MgZrGa6 (space group P4/mmm), neutral Mg vacancy, 32-atom cell, from the pure elements / r2SCAN (remark: doubtful) / defect formation energy 0.1 eV
BiAuSrSe3 (space group P21/m), point defect V_Se (q = 0) (next to 2 Bi, 2 Se and 3 Sr), 24 atoms per supercell, pure elements as reference / HSE06 (remark: doubtful: it includes the strain energy of another functional's geometry) / defect formation energy 2.0 eV
Cd2Zn4SeTe5 (space group P3m1), neutral Te interstitial, 36-atom cell, from the pure elements / r2SCAN (remark: doubtful: it includes the strain energy of another functional's geometry) / defect formation energy 2.3 eV
TaTi2B6 (space group P-31m), point defect V_Ti (q = 0), 54 atoms per supercell, pure elements as reference / r²SCAN+SOC (remark: doubtful: it includes the strain energy of another functional's geometry) / defect formation energy 3.5 eV
ordered Mg0.75Zn0.25La (space group P4/mmm), point defect V_La (q = 0) (14-fold site), 32 atoms per supercell, pure elements as reference / r²SCAN+D3(BJ)+SOC (remark: doubtful: it includes the strain energy of another functional's geometry) / defect formation energy 2.0 eV
Sn3GaMg4Ba2 (space group P-4m2), point defect V_Mg (q = 0) (site 3 of 3), 30 atoms per supercell, pure elements as reference / r²SCAN+SOC (remark: doubtful: it includes the strain energy of another functional's geometry) / defect formation energy 1.0 eV
Sc2Au3In (space group P-3m1), neutral Sc vacancy (next to 8 Au and 6 In), 36-atom cell, from the pure elements / PET-OMAD-S (machine-learned potential) / defect formation energy 2.7 eV
Al2CuPt (space group Fm-3m), point defect Pt_Al (q = 0), 32 atoms per supercell, pure elements as reference / PET-OMat-S (machine-learned potential) / defect formation energy -0.2 eV
Mo2S3Te (space group Pmc21), neutral Mo-on-Te antisite, 24-atom cell, from the pure elements / SevenNet-l3i5 (machine-learned potential) (remark: doubtful: it includes the strain energy of another functional's geometry) / defect formation energy 3.2 eV
CaH4SeO6 (space group C2/c), point defect V_H (q = 0) (site 1 of 2), 24 atoms per supercell, pure elements as reference / HSE06 / defect formation energy 3.3 eV
MgRa2F6 (space group I4/mmm), point defect V_Ra (q = 0), 45 atoms per supercell, pure elements as reference / r2SCAN / defect formation energy 13.9 eV
Cs2TiSb2 (space group Ibam), neutral Cs interstitial, 30-atom cell, from the pure elements / r2SCAN / defect formation energy 0.1 eV
Co14FeGe (space group P4/mmm), point defect V_Co (q = 0) (site 1 of 5), 32 atoms per supercell, pure elements as reference / PET-OMat-S (machine-learned potential) / defect formation energy 2.1 eV
La6Ge2AsTe3 (space group P-1), point defect V_La (q = 0) (next to 2 As, 1 Ge and 3 Te), 36 atoms per supercell, pure elements as reference / PET-OMAD-S (machine-learned potential) / defect formation energy 3.2 eV
Al3PdRh2Hf3 (space group P31m), point defect Al_Rh (q = 0), 27 atoms per supercell, pure elements as reference / HSE06 (remark: doubtful: it includes the strain energy of another functional's geometry) / defect formation energy 1.7 eV
PbZr2C MAX phase, point defect Zr_Pb (q = 0), 32 atoms per supercell, pure elements as reference / BEEF-vdW (remark: doubtful: it includes the strain energy of another functional's geometry) / defect formation energy 1.2 eV